Relaxed structures from a DFT study of interstitial H near the interface of SiO2 on relaxed Si0.25Ge0.75(001)

They can include metastable forms and reference structures, such as a clean host or a free molecule. Learned potentials proposed many of the starting structures, and made any amorphous part.

A periodic cell (Ge70H5O72Si66, net moment 1 μB), relaxed in r2SCAN:
213
Lattice="11.2212 0 0 0 11.2212 0 0.0683 0.5976 30.4881" pbc="T T T"
O 10.577 5.568 0.099
O 11.128 0.337 0.343
O 3.568 11.13 0.433
Ge 6.674 1.182 0.493
Ge 1.671 7.436 0.474
O 5.369 9.307 0.457
Si 4.794 4.827 0.706
Si 6.679 6.388 0.715
Si 0.966 1.499 0.808
Si 10.079 10.388 0.818
Si 9.636 4.498 0.883
Si 5.881 8.378 1.712
Si 2.756 0.386 1.81
Ge 5.674 2.946 1.918
Ge 2.905 5.827 1.861
Ge 0.1 8.662 1.948
Ge 8.339 0.197 2.028
Ge 11.05 3.048 2.108
Ge 8.309 5.753 2.311
Ge 4.174 1.613 3.308
Ge 1.46 4.42 3.325
Ge 4.296 7.273 3.28
Ge 7.045 9.825 3.317
Ge 1.574 10.041 3.315
Ge 9.86 7.281 3.396
Ge 9.707 1.605 3.514
Ge 7.012 4.201 3.584
Si 2.839 3.015 4.737
Si 2.909 8.633 4.741
Ge 5.57 11.309 4.673
Ge 0.028 0.152 4.754
Ge 0.032 5.808 4.761
Ge 5.567 5.756 4.786
Si 8.483 8.614 4.809
Si 8.434 2.948 4.987
Ge 1.437 1.628 6.121
Ge 1.462 7.245 6.126
Ge 7.057 7.184 6.134
Ge 6.957 1.508 6.168
Si 4.169 4.378 6.165
Si 9.848 4.421 6.182
Si 4.214 9.988 6.158
Si 9.834 9.991 6.167
Ge 5.574 2.975 7.55
Ge 0.052 3.063 7.532
Ge 5.621 8.598 7.532
Ge 8.381 11.325 7.541
Ge 2.824 0.17 7.55
Ge 2.818 5.789 7.555
Ge 8.451 5.783 7.573
Ge 0.021 8.622 7.569
H 10.983 0.42 7.954
Ge 9.972 1.446 8.854
Ge 4.205 1.577 9.009
Ge 7.08 4.309 8.976
Ge 1.452 4.382 9.014
Ge 4.244 7.178 8.975
Ge 9.837 7.2 9.002
Ge 7.032 9.942 9.01
Ge 1.47 9.962 9.028
Si 8.511 2.933 10.354
Si 2.849 2.993 10.399
Ge 5.635 5.73 10.374
Ge 11.219 5.746 10.409
Si 2.884 8.562 10.394
Si 8.439 8.586 10.393
Ge 5.633 11.375 10.411
Ge 0.067 11.338 10.495
Ge 1.485 1.621 11.828
Ge 7.106 1.59 11.775
Si 9.831 4.31 11.766
Si 4.224 4.359 11.767
Ge 1.463 7.151 11.763
Ge 7.04 7.172 11.767
Si 9.801 9.942 11.771
Si 4.246 9.952 11.763
Ge 8.432 5.71 13.137
Ge 11.192 8.528 13.103
Ge 5.672 3.044 13.155
Ge 11.248 3.011 13.23
Ge 2.834 5.707 13.207
Ge 5.598 8.564 13.191
Ge 2.922 11.376 13.166
Ge 8.484 11.36 13.197
Ge 1.397 9.953 14.427
Ge 4.361 1.597 14.584
Ge 9.849 1.596 14.641
Ge 9.846 7.067 14.559
Ge 4.148 7.18 14.635
Ge 7.092 9.908 14.588
Ge 1.46 4.337 14.738
Ge 7.008 4.454 14.681
Si 8.52 8.513 15.933
Si 2.673 8.588 15.92
Si 2.898 2.863 16.048
Si 8.435 3.017 15.99
Ge 0.09 11.342 15.961
Ge 5.768 11.354 16.009
Ge 11.252 5.807 16.148
Ge 5.573 5.914 16.142
Ge 3.778 10.362 17.037
Si 2.05 0.853 17.131
Si 10.319 9.503 17.113
Si 7.224 1.546 17.341
Si 0.846 7.83 17.259
Si 4.276 4.294 17.388
Si 7.067 7.382 17.432
Ge 9.908 4.2 17.499
H 10.923 3.153 17.984
O 8.437 0.899 18.279
O 7.739 6.267 18.4
Si 5.563 2.667 18.549
O 3.306 5.082 18.503
O 6.499 8.547 18.461
H 3.977 10.007 18.506
O 9.896 9.928 18.653
O 1.874 0.8 18.792
O 1.042 7.711 18.909
O 4.379 1.611 18.99
Si 8.891 5.505 19.237
Si 9.019 11.08 19.375
Si 2.938 1.59 19.727
O 0.9 5.227 19.662
O 2.281 3.045 19.847
Si 2.389 4.628 19.764
O 9.954 6.622 19.767
O 6.254 3.177 19.923
Si 0.335 6.715 19.974
Si 6.662 9.161 19.955
O 7.712 10.383 20.041
O 9.981 0.617 20.458
O 8.172 4.841 20.539
O 5.218 9.694 20.496
Si 6.722 4.274 20.995
O 5.59 5.429 21.032
O 7.157 8.009 21.002
O 3.192 1.004 21.194
O 2.993 5.121 21.168
O 3.973 7.512 21.266
O 0.672 7.173 21.48
Si 4.233 5.978 21.704
Si 4.425 8.992 21.734
Si 10.562 11.468 21.936
O 3.132 9.829 22.199
O 10.048 9.954 22.155
O 0.951 11.45 22.187
O 6.847 3.511 22.401
Si 2.56 11.343 22.38
Si 6.942 7.988 22.611
O 5.541 8.779 22.919
O 9.907 1.247 23.017
Si 0.514 6.917 23.064
O 6.901 6.471 23.156
O 4.238 5.831 23.315
O 11.027 5.499 23.375
O 8.153 8.672 23.386
Si 9.67 9.152 23.494
O 10.767 8.015 23.726
O 3.097 0.643 23.816
O 1.944 7.003 23.793
Si 6.57 3.059 23.92
O 5.184 2.251 24.067
O 7.714 2.004 24.349
Si 9.327 1.965 24.342
O 9.838 3.474 24.336
Si 3.218 6.305 24.484
Si 10.14 5.008 24.636
Si 7.182 5.931 24.664
O 6.584 4.426 24.813
O 8.784 5.865 24.838
O 9.677 10.099 24.766
Si 4.079 1.387 24.872
O 2.798 5.009 25.336
O 3.935 7.389 25.439
O 9.819 1.242 25.707
O 3.176 2.433 25.7
O 6.531 7 25.706
O 4.768 11.589 25.943
O 10.985 5.144 26
Si 10.232 10.928 25.994
O 0.624 10.798 26.111
Si 3.215 3.878 26.401
Si 5.192 7.599 26.437
O 5.221 9.165 26.866
O 4.657 4.19 27.057
Si 4.514 10.593 27.212
O 9.584 10.309 27.344
O 2.907 10.447 27.373
Si 1.426 11.043 27.503
O 2.185 3.863 27.621
Si 10.734 5.092 27.587
O 1.327 1.394 27.821
O 5.006 6.714 27.782
O 9.229 5.6 27.93
O 10.941 3.575 28.159
Si 5.238 5.163 28.204
O 6.802 4.764 28.321
O 0.581 6.115 28.264
Si 1.178 2.886 28.395
O 5.045 11.177 28.647
Si 10.295 9.766 28.691
O 0.636 10.239 28.669
O 10.333 8.168 28.872
Si 8.072 5.442 29.047
Si 0.177 7.095 29.496
O 4.519 4.964 29.639
H 7.434 2.32 29.736
O 7.533 6.841 29.72
O 9.485 10.408 29.926
O 1.567 2.864 29.956
O 8.672 4.485 30.231
Si 5.097 11.35 30.284
H 2.746 9.052 30.429

A periodic cell (Ge70H5O72Si66, charge -1), relaxed in r2SCAN:
213
Lattice="11.2212 0 0 0 11.2212 0 0.0683 0.5976 30.4881" pbc="T T T"
O 10.563 5.574 0.091
O 11.086 0.373 0.299
O 3.546 11.143 0.414
Ge 6.652 1.198 0.501
Ge 1.662 7.447 0.477
O 5.347 9.315 0.459
Si 4.781 4.836 0.697
Si 6.664 6.4 0.7
Si 0.94 1.512 0.792
Si 10.061 10.411 0.8
Si 9.62 4.513 0.888
Si 5.871 8.383 1.711
Si 2.724 0.397 1.79
Ge 5.642 2.96 1.924
Ge 2.897 5.834 1.861
Ge 0.087 8.693 1.931
Ge 8.324 0.205 2.024
Ge 11.037 3.06 2.104
Ge 8.291 5.782 2.304
Ge 4.12 1.63 3.296
Ge 1.438 4.441 3.322
Ge 4.292 7.277 3.28
Ge 7.018 9.841 3.311
Ge 1.572 10.049 3.306
Ge 9.84 7.328 3.382
Ge 9.695 1.614 3.509
Ge 7.001 4.215 3.575
Ge 5.532 0.108 4.641
Ge 0.028 0.158 4.739
Si 2.804 3.034 4.743
Ge 11.224 5.843 4.733
Si 2.904 8.637 4.741
Ge 5.56 5.761 4.792
Si 8.457 8.642 4.811
Si 8.422 2.96 4.979
Ge 6.941 1.505 6.129
Ge 1.429 1.614 6.129
Si 9.845 4.433 6.149
Ge 1.457 7.241 6.116
Ge 7.053 7.193 6.141
Si 4.22 9.987 6.149
Si 4.157 4.377 6.168
Si 9.846 10.004 6.162
Ge 8.385 0.149 7.499
Ge 2.834 0.165 7.544
Ge 5.577 2.971 7.542
Ge 0.028 3.079 7.485
Ge 5.626 8.615 7.537
Ge 2.808 5.788 7.556
Ge 8.449 5.775 7.566
Ge 11.236 8.613 7.558
Ge 9.569 1.863 8.697
Ge 4.206 1.578 9.007
Ge 1.441 4.359 9.003
Ge 7.019 4.363 8.968
Ge 4.226 7.198 8.979
Ge 9.831 7.196 8.998
Ge 1.509 9.916 8.999
Ge 7.064 9.966 8.996
H 10.538 0.89 9.673
Si 2.845 2.985 10.402
Si 8.412 3.034 10.356
Ge 11.223 5.74 10.401
Ge 5.595 5.757 10.361
Si 2.878 8.57 10.395
Si 8.449 8.59 10.392
Ge 5.644 11.374 10.403
Ge 0.269 11.126 10.655
Ge 7.106 1.591 11.779
Si 4.225 4.349 11.772
Si 9.83 4.317 11.764
Ge 1.466 7.145 11.762
Ge 7.042 7.17 11.758
Si 9.843 9.875 11.808
Si 4.25 9.954 11.757
Ge 1.538 1.588 11.859
Ge 8.436 5.711 13.141
Ge 11.196 8.478 13.147
Ge 0.029 2.986 13.208
Ge 5.676 3.038 13.164
Ge 2.836 5.69 13.204
Ge 5.606 8.559 13.183
Ge 8.508 11.346 13.175
Ge 2.96 11.372 13.192
Ge 1.415 9.935 14.421
Ge 4.392 1.588 14.621
Ge 9.859 1.58 14.637
Ge 9.85 7.024 14.605
Ge 4.155 7.168 14.629
Ge 7.11 9.898 14.578
Ge 1.463 4.311 14.727
Ge 7.019 4.447 14.684
Si 8.525 8.496 15.939
Si 2.684 8.573 15.925
Si 8.443 2.999 15.989
Ge 0.106 11.322 15.957
Ge 5.801 11.337 16.025
Si 2.91 2.856 16.056
Ge 5.58 5.903 16.14
Ge 0.036 5.758 16.166
Ge 3.794 10.349 17.039
Si 2.065 0.842 17.13
Si 10.33 9.482 17.109
Si 7.24 1.529 17.348
Si 0.853 7.802 17.252
Si 4.277 4.29 17.389
Si 7.068 7.375 17.431
Ge 9.916 4.157 17.52
H 10.897 3.101 18.054
O 8.463 0.915 18.304
O 7.742 6.26 18.404
Si 5.571 2.663 18.534
O 3.315 5.085 18.516
O 6.505 8.536 18.475
H 3.981 9.998 18.513
O 9.918 9.924 18.653
O 1.885 0.796 18.796
O 1.052 7.693 18.909
O 4.396 1.602 18.999
Si 8.895 5.491 19.231
Si 9.043 11.076 19.374
Si 2.953 1.583 19.724
O 0.903 5.211 19.68
Si 2.398 4.623 19.769
O 9.958 6.609 19.768
O 2.302 3.04 19.866
O 6.261 3.175 19.915
Si 0.337 6.703 19.969
Si 6.68 9.16 19.958
O 7.738 10.375 20.046
O 10.006 0.609 20.464
O 8.177 4.841 20.547
O 5.241 9.701 20.512
Si 6.727 4.268 20.987
O 5.596 5.425 21.035
O 7.17 8.008 21.011
O 3.2 0.994 21.196
O 2.995 5.124 21.178
O 3.987 7.513 21.262
O 0.669 7.173 21.477
Si 4.24 5.979 21.701
Si 4.44 8.99 21.736
Si 10.575 11.46 21.94
O 3.145 9.822 22.207
O 10.052 9.948 22.16
O 0.961 11.435 22.202
O 6.848 3.506 22.396
Si 2.571 11.335 22.38
Si 6.949 7.983 22.616
O 5.549 8.771 22.929
O 9.921 1.244 23.02
Si 0.515 6.915 23.058
O 6.909 6.465 23.157
O 4.247 5.84 23.314
O 11.028 5.498 23.373
O 8.157 8.666 23.399
Si 9.674 9.147 23.497
O 10.771 8.01 23.732
O 3.106 0.637 23.818
O 1.946 7.003 23.788
Si 6.575 3.055 23.914
O 5.192 2.244 24.068
O 7.722 2.001 24.343
Si 9.335 1.964 24.339
O 9.844 3.474 24.338
Si 3.221 6.309 24.478
Si 10.143 5.01 24.635
Si 7.183 5.927 24.665
O 6.588 4.42 24.811
O 8.785 5.862 24.841
O 9.683 10.101 24.764
Si 4.085 1.385 24.872
O 2.798 5.01 25.325
O 3.931 7.393 25.438
O 9.824 1.244 25.706
O 3.179 2.436 25.691
O 6.527 6.996 25.704
O 4.771 11.59 25.947
O 10.988 5.153 25.997
Si 10.236 10.93 25.992
O 0.628 10.8 26.108
Si 3.215 3.881 26.392
Si 5.19 7.599 26.436
O 5.222 9.166 26.863
O 4.656 4.195 27.046
Si 4.515 10.594 27.217
O 9.584 10.31 27.336
O 2.906 10.445 27.369
Si 1.427 11.046 27.503
O 2.181 3.867 27.608
Si 10.73 5.097 27.585
O 1.334 1.399 27.812
O 5 6.715 27.778
O 9.223 5.599 27.923
O 10.937 3.573 28.14
Si 5.234 5.163 28.2
O 6.799 4.768 28.31
O 0.578 6.115 28.264
Si 1.175 2.891 28.386
O 5.043 11.18 28.648
Si 10.291 9.768 28.687
O 0.63 10.248 28.666
O 10.334 8.17 28.856
Si 8.065 5.448 29.044
Si 0.175 7.099 29.498
O 4.509 4.96 29.628
H 7.397 2.336 29.734
O 7.523 6.85 29.701
O 1.558 2.88 29.945
O 9.47 10.41 29.913
O 8.661 4.495 30.23
Si 5.083 11.36 30.29
H 2.734 9.056 30.411

A periodic cell (Ge70H5O72Si66, net moment 1 μB), relaxed in r2SCAN:
213
Lattice="11.2212 0 0 0 11.2212 0 0.0683 0.5976 30.4881" pbc="T T T"
O 10.567 5.553 0.095
O 11.098 0.317 0.325
O 5.359 9.282 0.444
O 3.559 11.107 0.413
Ge 6.661 1.161 0.495
Ge 1.668 7.414 0.472
Si 4.789 4.806 0.696
Si 6.676 6.362 0.702
Si 0.944 1.472 0.785
Si 10.064 10.359 0.81
Si 9.633 4.465 0.864
Si 5.878 8.353 1.696
Si 2.73 0.362 1.778
Ge 5.651 2.922 1.916
Ge 2.901 5.802 1.857
Ge 0.09 8.631 1.941
Ge 8.33 0.173 2.021
Ge 11.049 3.025 2.098
Ge 8.297 5.704 2.29
Ge 4.123 1.595 3.284
Ge 1.452 4.397 3.325
Ge 4.296 7.249 3.272
Ge 7.034 9.802 3.303
Ge 1.573 10.016 3.292
Ge 9.849 7.224 3.372
Ge 9.703 1.584 3.502
Ge 7.001 4.169 3.579
Ge 5.529 11.288 4.624
Ge 0.034 0.131 4.73
Si 2.819 2.996 4.748
Si 2.905 8.614 4.727
Ge 5.565 5.73 4.78
Ge 0.02 5.771 4.765
Si 8.468 8.557 4.772
Si 8.435 2.922 4.981
Ge 6.913 1.48 6.096
Ge 1.431 1.585 6.134
Ge 1.467 7.219 6.113
Ge 7.056 7.152 6.134
Si 9.859 9.904 6.085
Si 4.219 9.963 6.143
Si 4.173 4.357 6.17
Si 9.852 4.371 6.204
Ge 8.208 11.078 7.289
Ge 2.851 0.157 7.542
Ge 5.605 8.563 7.528
Ge 0.084 3.037 7.567
Ge 5.591 2.954 7.552
Ge 2.831 5.784 7.551
Ge 8.461 5.765 7.577
Ge 0.027 8.597 7.557
H 9.106 0.889 8.275
Ge 4.207 1.581 9.014
Ge 7.061 4.332 8.985
Ge 1.471 4.399 9.015
Ge 4.217 7.189 8.984
Ge 9.836 7.201 9.004
Ge 7.001 9.9 9.004
Ge 1.458 9.98 8.998
Ge 10.086 1.82 9.266
Si 2.861 3.011 10.407
Ge 5.623 5.759 10.381
Ge 11.226 5.762 10.413
Si 2.866 8.597 10.397
Si 8.451 8.601 10.392
Ge 5.653 11.394 10.405
Si 8.481 3.053 10.467
Ge 0.101 11.377 10.495
Ge 1.516 1.635 11.847
Ge 7.097 1.614 11.803
Si 4.231 4.378 11.78
Si 9.837 4.39 11.832
Ge 1.461 7.177 11.769
Ge 7.044 7.199 11.775
Si 4.254 9.979 11.764
Si 9.813 9.977 11.755
Ge 11.195 8.565 13.105
Ge 0.037 3.031 13.235
Ge 5.676 3.073 13.18
Ge 2.838 5.73 13.211
Ge 8.441 5.779 13.186
Ge 5.6 8.587 13.192
Ge 2.957 11.41 13.187
Ge 8.496 11.384 13.2
Ge 1.413 9.984 14.426
Ge 4.376 1.629 14.615
Ge 9.857 1.622 14.649
Ge 9.854 7.129 14.591
Ge 4.152 7.203 14.641
Ge 7.097 9.935 14.59
Ge 1.465 4.36 14.746
Ge 7.015 4.488 14.7
Si 2.677 8.614 15.923
Si 8.441 3.041 15.998
Si 8.523 8.56 15.957
Ge 0.101 11.366 15.962
Ge 5.781 11.378 16.021
Si 2.904 2.892 16.065
Ge 0.036 5.836 16.154
Ge 5.575 5.939 16.154
Ge 3.785 10.385 17.041
Si 2.058 0.878 17.134
Si 10.329 9.535 17.127
Si 7.233 1.567 17.349
Si 0.852 7.856 17.267
Si 4.281 4.321 17.404
Si 7.069 7.408 17.438
Ge 9.915 4.226 17.504
H 10.933 3.182 17.989
O 8.443 0.925 18.294
O 7.745 6.294 18.404
O 3.312 5.103 18.523
O 6.495 8.569 18.466
H 3.979 10.028 18.512
Si 5.569 2.686 18.553
O 9.919 9.963 18.67
O 1.877 0.818 18.795
O 1.049 7.731 18.916
O 4.381 1.633 18.993
Si 8.894 5.529 19.242
Si 9.025 11.105 19.388
Si 2.941 1.606 19.73
O 0.901 5.245 19.669
Si 2.389 4.643 19.776
O 9.958 6.644 19.775
O 2.282 3.06 19.858
O 6.269 3.18 19.93
Si 0.339 6.735 19.978
Si 6.665 9.179 19.96
O 7.72 10.396 20.046
O 9.979 0.643 20.476
O 8.174 4.862 20.542
O 5.222 9.711 20.505
Si 6.731 4.279 21.001
O 5.588 5.425 21.041
O 7.155 8.019 21
O 3.197 1.01 21.193
O 2.987 5.132 21.185
O 3.983 7.517 21.262
O 0.679 7.193 21.484
Si 4.235 5.985 21.71
Si 4.427 8.998 21.735
Si 10.567 11.478 21.946
O 3.13 9.83 22.195
O 10.052 9.962 22.156
O 0.956 11.457 22.187
O 6.865 3.513 22.404
Si 2.564 11.346 22.376
Si 6.941 7.992 22.61
O 5.54 8.781 22.923
O 9.918 1.25 23.037
Si 0.514 6.927 23.065
O 6.902 6.474 23.151
O 4.241 5.845 23.322
O 11.022 5.507 23.361
O 8.153 8.675 23.381
Si 9.668 9.158 23.491
O 10.766 8.021 23.731
O 3.106 0.64 23.811
O 1.941 7.007 23.8
Si 6.578 3.059 23.921
O 5.195 2.245 24.063
O 7.724 2.011 24.362
Si 9.336 1.968 24.358
O 9.854 3.475 24.351
Si 3.214 6.306 24.489
Si 10.144 5.016 24.628
Si 7.181 5.932 24.658
O 6.581 4.428 24.81
O 8.783 5.863 24.83
O 9.664 10.107 24.762
Si 4.088 1.383 24.866
O 2.788 5.002 25.327
O 3.928 7.38 25.456
O 9.825 1.241 25.722
O 3.181 2.429 25.69
O 6.53 6.999 25.702
O 4.77 11.583 25.939
O 10.996 5.17 25.985
Si 10.229 10.922 25.994
O 0.622 10.777 26.104
Si 3.213 3.873 26.391
Si 5.194 7.592 26.44
O 5.227 9.159 26.864
O 4.656 4.193 27.04
Si 4.515 10.585 27.205
O 9.582 10.294 27.34
O 2.908 10.432 27.365
Si 1.426 11.025 27.495
O 2.189 3.848 27.615
Si 10.737 5.085 27.569
O 1.33 1.378 27.804
O 5.018 6.709 27.788
O 9.23 5.59 27.912
O 10.937 3.557 28.116
Si 5.242 5.152 28.195
O 6.804 4.744 28.305
O 0.587 6.088 28.268
Si 1.171 2.87 28.372
O 5.047 11.168 28.64
Si 10.296 9.744 28.683
O 0.634 10.227 28.664
O 10.342 8.146 28.855
Si 8.076 5.419 29.029
Si 0.177 7.072 29.493
O 4.521 4.942 29.628
H 7.418 2.309 29.74
O 7.535 6.813 29.71
O 1.537 2.849 29.938
O 9.475 10.37 29.92
O 8.683 4.452 30.201
Si 5.092 11.328 30.276
H 2.747 9.026 30.428

A periodic cell (Ge70H5O72Si66, net moment 1 μB), relaxed in r2SCAN:
213
Lattice="11.2212 0 0 0 11.2212 0 0.0683 0.5976 30.4881" pbc="T T T"
O 10.604 5.53 0.085
O 11.158 0.309 0.348
O 3.618 11.177 0.374
Ge 6.715 1.172 0.494
Ge 1.698 7.405 0.46
O 5.377 9.309 0.458
Si 4.816 4.809 0.701
Si 6.696 6.376 0.703
Si 0.989 1.48 0.807
Si 10.107 10.362 0.818
Si 9.651 4.46 0.857
Si 5.901 8.37 1.702
Si 2.808 0.376 1.769
Ge 5.694 2.929 1.922
Ge 2.928 5.804 1.86
Ge 0.13 8.629 1.935
Ge 8.37 0.177 2.027
Ge 11.061 3.023 2.105
Ge 8.325 5.712 2.283
Ge 1.665 10.008 3.235
Ge 4.187 1.601 3.318
Ge 1.472 4.397 3.32
Ge 4.328 7.251 3.271
Ge 7.066 9.818 3.315
Ge 9.881 7.229 3.365
Ge 9.733 1.575 3.521
Ge 7.038 4.178 3.584
Ge 0.15 0.127 4.65
Si 2.845 3.01 4.747
Si 2.943 8.615 4.727
Ge 5.599 11.306 4.687
Ge 5.591 5.742 4.787
Ge 0.048 5.78 4.762
Si 8.504 8.558 4.76
Si 8.462 2.929 4.996
Si 10.117 9.777 5.926
Ge 1.453 1.592 6.124
Ge 1.508 7.206 6.109
Ge 7.081 7.174 6.141
Ge 6.933 1.562 6.193
Si 4.166 4.388 6.172
Si 9.871 4.39 6.198
Si 4.237 9.976 6.15
H 9.249 10.761 6.832
Ge 2.856 0.164 7.545
Ge 5.634 8.599 7.535
Ge 0.03 2.985 7.558
Ge 5.553 3.008 7.563
Ge 2.826 5.773 7.562
Ge 8.463 5.767 7.579
Ge 0.089 8.551 7.551
Ge 8.167 0.41 7.876
Ge 4.196 1.593 9.021
Ge 1.429 4.369 9.005
Ge 7.044 4.352 8.994
Ge 4.215 7.211 8.979
Ge 9.826 7.214 8.998
Ge 1.449 9.99 8.995
Ge 9.846 1.667 9.071
Ge 6.965 9.948 9.083
Si 2.83 3.009 10.405
Si 8.457 3.029 10.437
Ge 5.6 5.772 10.382
Ge 11.202 5.756 10.406
Si 2.844 8.603 10.397
Si 8.43 8.604 10.403
Ge 11.233 11.385 10.419
Ge 5.579 11.393 10.466
Ge 1.444 1.629 11.806
Ge 7.068 1.62 11.807
Si 4.201 4.383 11.773
Si 9.804 4.379 11.821
Ge 1.439 7.172 11.76
Ge 7.015 7.201 11.778
Si 4.188 9.977 11.803
Si 9.794 9.98 11.751
Ge 11.167 8.558 13.095
Ge 11.226 3.03 13.23
Ge 5.638 3.073 13.176
Ge 2.813 5.731 13.209
Ge 8.402 5.763 13.175
Ge 5.569 8.589 13.202
Ge 2.865 11.407 13.184
Ge 8.47 11.384 13.196
Ge 1.358 9.974 14.443
Ge 4.32 1.626 14.593
Ge 9.827 1.619 14.647
Ge 9.819 7.118 14.574
Ge 4.125 7.199 14.646
Ge 7.07 9.937 14.589
Ge 1.437 4.359 14.738
Ge 6.98 4.481 14.699
Si 2.647 8.61 15.925
Si 8.492 8.552 15.949
Si 8.412 3.037 15.996
Ge 0.057 11.365 15.978
Ge 5.741 11.383 16.005
Si 2.869 2.891 16.064
Ge 11.227 5.835 16.143
Ge 5.547 5.936 16.16
Ge 3.755 10.384 17.038
Si 2.025 0.875 17.136
Si 10.294 9.525 17.131
Si 7.206 1.561 17.346
Si 0.824 7.849 17.266
Si 4.256 4.31 17.404
Si 7.045 7.407 17.441
Ge 9.889 4.225 17.495
H 10.91 3.181 17.976
O 8.415 0.908 18.284
O 7.729 6.297 18.405
O 3.293 5.087 18.531
O 6.475 8.569 18.471
H 3.957 10.029 18.508
Si 5.545 2.677 18.555
O 9.875 9.939 18.674
O 1.849 0.817 18.797
O 1.025 7.718 18.913
O 4.356 1.623 18.988
Si 8.876 5.523 19.238
Si 8.995 11.095 19.388
Si 2.92 1.594 19.733
O 0.884 5.232 19.673
Si 2.372 4.631 19.787
O 9.941 6.631 19.781
O 2.266 3.049 19.879
O 6.235 3.171 19.936
Si 0.322 6.722 19.98
Si 6.641 9.178 19.967
O 7.688 10.403 20.056
O 9.96 0.63 20.47
O 8.154 4.847 20.531
O 5.197 9.705 20.513
Si 6.713 4.271 21
O 5.574 5.421 21.044
O 7.142 8.021 21.007
O 3.184 0.986 21.19
O 2.972 5.127 21.192
O 3.966 7.511 21.271
O 0.67 7.183 21.483
Si 4.222 5.979 21.716
Si 4.41 8.991 21.747
Si 10.55 11.467 21.942
O 3.112 9.82 22.215
O 10.043 9.949 22.154
O 0.939 11.453 22.187
O 6.862 3.507 22.402
Si 2.547 11.338 22.381
Si 6.932 7.993 22.617
O 5.528 8.775 22.931
O 9.895 1.237 23.031
Si 0.505 6.911 23.064
O 6.902 6.472 23.152
O 4.235 5.839 23.326
O 11.015 5.49 23.357
O 8.141 8.681 23.391
Si 9.663 9.149 23.493
O 10.751 8.002 23.727
O 3.089 0.645 23.813
O 1.931 6.992 23.803
Si 6.569 3.054 23.919
O 5.181 2.247 24.051
O 9.84 3.463 24.344
O 7.71 2.002 24.365
Si 9.322 1.957 24.356
Si 3.207 6.298 24.493
Si 10.138 5.001 24.625
Si 7.178 5.925 24.658
O 6.575 4.423 24.808
O 8.78 5.853 24.834
O 9.685 10.095 24.765
Si 4.083 1.382 24.863
O 2.79 4.994 25.334
O 3.919 7.378 25.457
O 9.819 1.232 25.718
O 3.187 2.422 25.705
O 6.524 6.992 25.7
O 4.783 11.579 25.922
O 10.996 5.149 25.98
Si 10.243 10.919 25.996
O 0.637 10.793 26.109
Si 3.221 3.869 26.4
Si 5.19 7.589 26.437
O 5.228 9.157 26.855
O 4.665 4.192 27.046
Si 4.535 10.591 27.198
O 9.601 10.287 27.343
O 2.928 10.46 27.376
Si 1.439 11.038 27.502
O 2.201 3.852 27.628
Si 10.747 5.091 27.567
O 1.324 1.387 27.824
O 5.016 6.71 27.788
O 9.243 5.603 27.909
O 10.949 3.573 28.138
Si 5.252 5.156 28.196
O 0.599 6.109 28.243
O 6.818 4.758 28.296
Si 1.181 2.881 28.392
O 5.097 11.169 28.624
Si 10.315 9.748 28.69
O 0.656 10.22 28.663
O 10.351 8.151 28.881
Si 8.088 5.432 29.024
Si 0.198 7.071 29.489
O 4.544 4.942 29.635
H 7.481 2.325 29.748
O 7.549 6.825 29.708
O 9.506 10.395 29.924
O 1.559 2.864 29.955
O 8.693 4.461 30.194
Si 5.145 11.35 30.258
H 2.769 9.024 30.414
